DFT results

kyanite (Al2SiO5) (space group P-1), Al-site Pt (site 4 of 4), 1-in-8 replacement by DFT-HSE06 => a-axis length 5.692 Å, b lattice parameter 7.245 Å, c 7.923 Å, average of the 6 shortest interatomic distances from the doping site 2.080 Å, relative variation of the volume per atom 4.094 %
GeC (space group Cmc21) by DFT-r2SCAN => a-axis length 3.230 Å, b lattice parameter 5.592 Å, c 15.86 Å, mass per unit volume 5.888 g/cm^3, mean nearest-neighbor separation 1.978 Å, average bond length from Ge to its 4 closest atoms 1.979 Å
Ga4NPAs2 (space group P-4m2) by DFT-r2SCAN => a-axis length 3.777 Å, c 10.55 Å
ordered Sn0.5Si2.5N4 (space group Pm) by DFT-HSE06 => a-axis length 7.714 Å, b lattice parameter 2.980 Å, c 7.843 Å
Cu5Al2 (space group R-3m) by DFT-r2SCAN => a-axis length 2.659 Å, c 42.85 Å, mass per unit volume 7.059 g/cm^3, mean nearest-neighbor separation 2.543 Å, shortest interatomic contact 2.528 Å
Cu3Sn, (0001) surface slab, roughly 8 angstroms thick by DFT-PBEsol => a-axis length 5.495 Å, mean nearest-neighbor separation 2.600 Å, thickness between the outermost atoms 6.723 Å
Sr6PdNi (space group P-31c), Pd-site Li, 1-in-4 replacement by DFT-r2SCAN => a-axis length 7.436 Å, c 14.50 Å, average of the 6 shortest interatomic distances from the doping site 3.337 Å, relative variation of the volume per atom 2.641 %
CaRh2Ge2 (space group I4/mmm), Ca-site Hf, 1-in-5 replacement by DFT-r2SCAN => a-axis length 4.115 Å, c 10.29 Å, average of the 16 shortest interatomic distances from the doping site 3.216 Å, relative variation of the volume per atom -2.368 %
Al3NP2 (space group P3m1) by DFT-r2SCAN => a-axis length 3.636 Å, c 17.65 Å
Ag3NO3Se (space group R3c), Ag-site Sn, 1-in-12 replacement by DFT-r2SCAN => a-axis length 8.568 Å, c 11.29 Å, average of the 2 shortest interatomic distances from the doping site 2.307 Å, relative variation of the volume per atom 1.329 %
Co3In2O8 (space group C2/m) by DFT-r2SCAN => a-axis length 10.37 Å, b lattice parameter 5.723 Å, c 4.834 Å, mass per unit volume 6.574 g/cm^3, mean nearest-neighbor separation 1.909 Å, conventional unit-cell parameter β 109.8 °
K2IrO4 (space group C2/m) by DFT-r2SCAN => a-axis length 11.12 Å, b lattice parameter 3.157 Å, c 6.601 Å
BaMgTe2O7 (space group Ama2), Ba-site Na, 1-in-4 replacement by DFT-r2SCAN => a-axis length 5.564 Å, b lattice parameter 15.32 Å, c 7.329 Å, average of the 10 shortest interatomic distances from the doping site 2.929 Å, relative variation of the volume per atom 0.099 %
stannite Cu2HgSnSe4 (space group I-42m), Zr substituting for Cu, 10% Zr by DFT-r2SCAN => a-axis length 5.887 Å, c 11.79 Å, average of the 4 shortest interatomic distances from the doping site 2.559 Å, relative variation of the volume per atom 3.476 %
Ti2ZrMoSe8, Se-site Sb (next to 1 Mo and 2 Ti) in a sheet, 1-in-16 replacement by DFT-r2SCAN => a-axis length 6.210 Å, b lattice parameter 7.232 Å, thickness between the outermost atoms 3.586 Å, average of the 3 shortest interatomic distances from the doping site 2.885 Å, change in the in-plane area per atom 0.194 %
Nb2PdSi2 (space group P4/mbm) by DFT-r2SCAN => a-axis length 6.415 Å, c 3.679 Å
HfTa3N6 (space group P21/m) by DFT-r2SCAN => a-axis length 8.543 Å, b lattice parameter 3.075 Å, c 8.710 Å
AgZn2GaS4, (100) surface slab, t_film ≈ 11 Å, surface ∥ parent {110}_tet by DFT-PBEsol => a-axis length 5.494 Å, b lattice parameter 10.63 Å, mean nearest-neighbor separation 2.259 Å, thickness between the outermost atoms 11.17 Å
SrPtGa6 (space group P4/mmm) by DFT-r2SCAN => a-axis length 4.371 Å, c 8.124 Å
tetragonal SiS2, Si-site In, 1-in-16 replacement by DFT-r2SCAN => a-axis length 5.557 Å, c 8.811 Å, average of the 4 shortest interatomic distances from the doping site 2.453 Å, relative variation of the volume per atom 1.422 %
Mg2Al4Si5O18 (space group Cccm) by DFT-r2SCAN => a-axis length 9.722 Å, b lattice parameter 17.09 Å, c 9.370 Å [measured: a = 9.784, c = 9.349 Å (cordierite, powder, 298 K, on the paper's own axes)]
MnRhBi3 (space group C2/m), Zn substituting for Mn (10-fold site), 1 in 6 by DFT-r2SCAN => a-axis length 8.862 Å, b lattice parameter 14.01 Å, c 4.155 Å, average of the 2 shortest interatomic distances from the doping site 2.534 Å, relative variation of the volume per atom -0.188 %
ordered MgS0.2Te0.8 (space group I-4m2) by DFT-HSE06 => a-axis length 4.472 Å, c 31.09 Å, mass per unit volume 3.547 g/cm^3, mean nearest-neighbor separation 2.702 Å, average bond length from S to its 4 closest atoms 2.523 Å
Ta2Se (space group P4/nmm), Ag substituting for Ta (13-fold site), 1 in 16 by r2SCAN+rVV10 => a-axis length 3.379 Å, c 10.04 Å, average of the 13 shortest interatomic distances from the doping site 3.004 Å, relative variation of the volume per atom 1.278 %
Sn2SSe2Te (space group Imm2) by DFT-PBEsol => a-axis length 7.432 Å, b lattice parameter 7.991 Å, c 10.91 Å, mass per unit volume 5.687 g/cm^3, mean nearest-neighbor separation 2.687 Å, shortest interatomic contact 2.575 Å
In3P2Sb (space group Cmc21) by DFT-HSE06 => a-axis length 4.312 Å, b lattice parameter 22.46 Å, c 7.072 Å, mass per unit volume 5.122 g/cm^3, mean nearest-neighbor separation 2.598 Å, shortest interatomic contact 2.558 Å
YMn2Pd9 (space group P4/mmm) by DFT-PBEsol (remark: not the ground state) => a-axis length 3.938 Å, c 11.69 Å
Ba4SrInAl5 (space group P-6m2) by DFT-r2SCAN => a-axis length 6.081 Å, c 11.07 Å
ZrCoCu2 (space group Fmmm) by DFT-r2SCAN => a-axis length 5.089 Å, b lattice parameter 5.093 Å, c 8.298 Å, mass per unit volume 8.563 g/cm^3, mean nearest-neighbor separation 2.544 Å, average bond length from Zr to its 12 closest atoms 2.679 Å
Zr2TiS6 (space group C2/m) by HSE06+D3 => a-axis length 13.42 Å, b lattice parameter 3.576 Å, c 8.603 Å, mass per unit volume 3.547 g/cm^3, mean nearest-neighbor separation 2.476 Å, conventional unit-cell parameter β 106.5 °
Ag2SeO3 (space group P21/c), Se-site Ga, 1-in-8 replacement by DFT-HSE06 => a-axis length 4.971 Å, b lattice parameter 10.36 Å, c 7.199 Å, average of the 3 shortest interatomic distances from the doping site 1.831 Å, relative variation of the volume per atom -0.641 %
SnGeSe3 (space group P21/c) by r2SCAN+rVV10 => a-axis length 7.494 Å, b lattice parameter 10.45 Å, c 7.276 Å, mass per unit volume 5.171 g/cm^3, mean nearest-neighbor separation 2.444 Å, conventional unit-cell parameter β 105.0 °